Simulation summary

1. monoclinic O3 Sn1 Ti1 (space group P2_1/m, No. 11): r2SCAN+rVV10 hole mass (harmonic mean over directions) 1.135 m_e
2. tetragonal Al1 Mn2 (space group I4/mmm, No. 139), magnesium atom occupying a manganese lattice site, 1 in 18: DFT-PBEsol density of states within about 0.4 eV of the Fermi level 0.864 states/eV per atom
3. triclinic S3 Se4 Te2 Y6 (space group P1, No. 1): r2SCAN+rVV10 (remark: doubtful) mean electron mass 0.71 electron masses
4. monoclinic Mn1 Ta1 Te2 (space group P2_1/c, No. 14): rVV10 volume 23.6 Å³ per atom
5. trigonal ordered Hf0.5Zr0.5NbN2 (space group P3m1, No. 156): HISS density of states within about 0.4 eV of the Fermi level 0.156 states/eV per atom
6. monoclinic ordered Ag2Al0.5Ga0.5 (space group Pm, No. 6): PET-MAD-S 1.6 (machine-learned potential) volume 16.8 Å³ per atom
7. rhombohedral C3 Mo2 Nb1 Ta1 (space group R3m, No. 160), neutral niobium vacancy, 28-atom cell: DFT (r2SCAN) mean outward shift of the defect site's first shell of neighbours 0.030 Å, largest shift of a host atom 0.075 Å
8. AlSiP3 (space group Pnma), (100) surface, 8.8 Å film: DFT-PBEsol (remark: doubtful: the cells may differ in a second way, such as a distortion that only some of them made, so their differences needn't come from the stated change) electron affinity 4.58 eV
9. Hf1 Te6 Ti2, ultrathin sheet: hybrid DFT (HSE06) work function 4.80 eV
10. Ba2Au5Sb2As (space group P-4m2): DFT-PBEsol (remark: doubtful: the cell and its end members may not have kept one structure) energy of mixing from Ba2Au5As3 and Ba2Au5Sb3 in the P-4m2 structure -33.14 meV/atom
11. Ru2CoAl3 (space group P4/mmm): hybrid DFT (HSE06) density of states within about 0.2 eV of the Fermi level 0.366 states/eV per atom
12. trigonal Cu4 Ga1 Pd7 (space group P-3m1, No. 164), rhodium atom occupying a palladium lattice site (next to 6 Cu and 8 Pd), 1 in 21: DFT (r2SCAN) (remark: doubtful: the average over energy may be far from the value at the Fermi level itself, and can even change the other way) density of states within about 0.4 eV of the Fermi level 0.676 states/eV per atom
13. hexagonal Au1 Pt2 Y3 Zn3 (space group P-62m, No. 189), (10-10) face, 18.9 Å film: r2SCAN+SOC (remark: doubtful: it includes the strain energy of another functional's geometry) surface energy 1.58 J/m²
14. hexagonal Cd12 Gd3 La1 (space group P-6m2, No. 187): DFT-PBEsol density 8.700 g/cm³, mean distance to the nearest neighbour 3.074 Å, lattice constant a 6.632 Å, lattice constant c 9.818 Å, mean distance from Gd to its 12 nearest neighbours 3.235 Å, mean distance from La to its 12 nearest neighbours 3.267 Å
15. tetragonal Ag4 Au4 Pd1 (space group I4/mmm, No. 139): MACE-MPA-0 (machine-learned potential) energy of formation -0.08 eV per atom
16. monoclinic Ge1 Se6 Sn5 (space group C2/m, No. 12), (010) face, 18.7 Å film: hybrid DFT (HSE06) electron affinity 4.20 eV
17. Cs3TlGa2O6 (space group C2/m): SevenNet-0 (machine-learned potential) volume 16.5 Å³ per atom
18. orthorhombic Ag1 Ga1 S1 Te1 (space group I2_12_12_1, No. 24), selenium atom occupying a tellurium lattice site, 1 in 8: DD-r2SCANH computed widest gap near the Fermi level 1.746 eV, computed gap between filled and empty levels 1.746 eV
19. rhombohedral As2 Hf1 Mg1 (space group R-3m, No. 166): hybrid DFT (HSE06) (remark: doubtful: it includes the strain energy of another functional's geometry) energy of formation -0.92 eV per atom
20. trigonal B1 In1 P2 (space group P3m1, No. 156), (11-20) face, 5.4 Å film: hybrid DFT (HSE06) (remark: doubtful: it includes the strain energy of another functional's geometry) surface energy 0.16 J/m²
21. tetragonal Ga1 N1 Ti3 (space group P4/mbm, No. 127), (100) face, 11.3 Å film: DFT-PBEsol surface energy 2.32 J/m²
22. Na2 O3 Ti1, (001) slab, about 8 Å thick, with Ag for the outermost Na: optB86b-vdW ionization potential 6.31 eV
23. hexagonal Rh3 W1 (space group P6_3/mmc, No. 194), silver atom occupying a rhodium lattice site, 1 in 18: hybrid DFT (HSE06) density of states within about 0.4 eV of the Fermi level 0.502 states/eV per atom
24. tetragonal Fe3 Ni5 Pt4 (space group P-4m2, No. 115), neutral nickel-on-iron antisite defect (next to 6 Ni and 6 Pt), 48-atom cell: DFT (r2SCAN) mean outward shift of the defect site's first shell of neighbours -0.001 Å, largest shift of a host atom 0.025 Å
25. orthorhombic Ir1 Pd1 Si2 (space group Pmc2_1, No. 26): vdW-DF density of states within about 0.2 eV of the Fermi level 0.217 states/eV per atom
26. ZrNb2C3 (space group Immm): DFT-PBEsol density of states within about 0.2 eV of the Fermi level 0.318 states/eV per atom
27. triclinic Ge6 P1 Si14 Sn3 (space group P1, No. 1), far pair: vdW-DF-cx (remark: doubtful: it includes the strain energy of another functional's geometry) interaction energy of the pair (negative for attraction) 0.592 eV
28. tetragonal Cr2 Mn3 V1 (space group P4/mmm, No. 123), neutral manganese-on-vanadium antisite defect, 24-atom cell: DFT (r2SCAN) (remark: doubtful) mean outward shift of the defect site's first shell of neighbours -0.011 Å, largest shift of a host atom 0.049 Å
29. tetragonal Au1 Mg3 Pt12 (space group P4/mmm, No. 123): DFT (r2SCAN) lattice constant a 3.947 Å, lattice constant c 15.73 Å
30. tetragonal Bi2 Pd9 Zn1 (space group P4/mmm, No. 123), neutral zinc-on-bismuth antisite defect, 24-atom cell: DFT (r2SCAN) density of states within about 0.4 eV of the Fermi level 0.650 states/eV per atom
31. HfSn2S6 (space group P-31m): DFT (LDA) (remark: doubtful: it includes the strain energy of another functional's geometry) energy of formation -0.83 eV per atom
32. hexagonal ordered ScSe0.5S0.5 (space group P6_3/mmc, No. 194), (11-20) face, 5.5 Å film: DFT (r2SCAN) density of states within about 0.4 eV of the Fermi level 0.520 states/eV per atom